compound & case & method & remark & result \\
\hline
ZrO$_2$:La (Pca2₁, 6.25% cation-site substitution, 1.56% of O sites vacant for charge balance) & (001) film at -3% biaxial strain, one quasi-random Zr30La2O63 cell, lowest unconstrained path found for polarization reversal in 32 formula units & r2SCAN+rVV10 & - & transition-state cell volume normalised by the number of cation sites 33.21 Å³; computed energy band gap (at the transition state) 3.94 eV \\
hexagonal lanthana & Ti on the La site, charge +2, spin 1/2, about Cs symmetry, nucleus: La with 7 O at 2.33 to 2.76 Å, 2.76 Å from the atom with the most spin, mean of 2 alike & r2SCAN on HSE06 geometries & - & integrated spin magnetization in the atom's Voronoi volume -0.005 electrons \\
a-GaZnO (Ga:Zn = 2:1) & Zn atom (bonded to 4 O; 2.47 Å from the defect) at interstitial H (charge +1; as a hydroxyl; nearest metals Ga at 2.4 Å, Ga at 2.5 Å, Zn at 2.5 Å, Ga at 2.6 Å and Ga at 3.4 Å) & DFT (r2SCAN) & such values missed their lab check; a learned potential made the glass; includes a lasting rearrangement of the glass & ⁶⁷Zn quadrupolar coupling constant C_Q -16.9 MHz; asymmetry parameter of the nuclear quadrupole interaction 0.53 \\
interstitial Si near the interface of SiO2 on Si(001) (model 3) & 5.4 Å into the Si from interface 1, bonded to 4 Si at charge +2, bonded to 4 Si at charge -1 & HISS & one site in one model; a metastable level in HSE06; its depth differs with its charge; the same calculation in HSE06 missed its lab check & E$_t$ − E$_v$ (+2/+1), Si 0.74 eV \\